DFT results

Crystal  Case  Functional  Result
α-ThSi2-type calcium disilicide  -  GGA-PBE  electronic density of states near the Fermi level (within about 0.2 eV) 0.261 states/eV per atom
NbReS4  2D slab  GGA-PBE  formation energy from the elements -0.89 eV/atom